Crystal  Symmetry  System  Theory  Remark  Formation energy [eV]
Pt3 Si4 Zr1  Pm, monoclinic  neutral vacancy on the Pt sublattice (site 1 of 3), 32-atom host supercell, chemical potentials taken from the elemental phases  LDA  doubtful: it includes the strain energy of another functional's geometry  1.70
NaCu2  Fd-3m  neutral Cu vacancy, 48-atom cell, Cu-rich  LDA  doubtful: it includes the strain energy of another functional's geometry  1.04
MgCdTe2  R3m  neutral Mg-on-Cd antisite, 28-atom cell, from the pure elements  PW91  doubtful: it includes the strain energy of another functional's geometry  -1.04
BaS2  C2/c  neutral Ba vacancy, 24-atom cell, S-rich  PBE  -  1.91
As1 Nb6 P5  C2, monoclinic  neutral vacancy on the Nb sublattice (site 1 of 4), 36-atom host supercell, chemical potentials taken from the elemental phases  MACE-MPA-0 (machine-learned potential)  -  3.00
Pt1 S2 Se2 Zr1  P3m1, trigonal  neutral vacancy on the Se sublattice (next to 3 Pt), 24-atom host supercell, chemical potentials taken from the elemental phases  r2SCAN+D3(BJ)  -  2.39
indium oxide (In$_{2}$O$_{3}$)  R3m, rhombohedral  neutral vacancy on the O sublattice (site 2 of 3), in the oxygen-rich limit, using a cell of 35 atoms  PBEsol+D3  -  3.30
Al1 N2 Ti6 Tl1  Fm$\bar{3}$m, cubic  neutral vacancy on the Al sublattice, 40-atom host supercell, chemical potentials taken from the elemental phases  PET-OMat-S (machine-learned potential)  -  2.85
In1 N4 Sc3  I4/mmm, tetragonal  neutral vacancy on the N sublattice (next to 2 In and 4 Sc), 32-atom host supercell, chemical potentials taken from the elemental phases  MACE-MPA-0+D3(BJ) (machine-learned potential)  -  2.29
Mg1 O4 Zn3  I$\bar{4}$2m, tetragonal  neutral vacancy on the Zn sublattice (site 2 of 2), 32-atom host supercell, chemical potentials taken from the elemental phases  PBEsol  -  5.68
germanium nitride (Ge$_{3}$N$_{4}$)  I$\bar{4}$3d, cubic  neutral interstitial Cu, in the germanium-rich limit, using a cell of 28 atoms  PBE  -  5.49
Mo1 Nb1 Se4  P$\bar{6}$m2, hexagonal  neutral interstitial Nb, 24-atom host supercell, chemical potentials taken from the elemental phases  PBE  doubtful: it includes the strain energy of another functional's geometry  1.20
Ba3TaTi2O9  P4/mmm  neutral O vacancy (site 4 of 4), 30-atom cell, from the pure elements  PBEsol  doubtful: it includes the strain energy of another functional's geometry  5.96
Ga4SeS3  P3m1  neutral S vacancy (site 2 of 3), under -2.4% of biaxial strain in the (0001) plane, 32-atom cell, from the pure elements  LDA  doubtful: it includes the strain energy of another functional's geometry  3.11
Hf2 O8 Si1 Ti1  Cmm2, orthorhombic  neutral vacancy on the O sublattice (site 2 of 4), 24-atom host supercell, chemical potentials taken from the elemental phases  MACE-MPA-0 (machine-learned potential)  -  5.10
calcium sulfide (CaS)  I4/mmm, tetragonal  neutral vacancy on the S sublattice, biaxially strained by -1.5% in the (001) plane, supercell of 32 atoms, calcium-rich  MACE-MPA-0+D3(BJ) (machine-learned potential)  -  0.32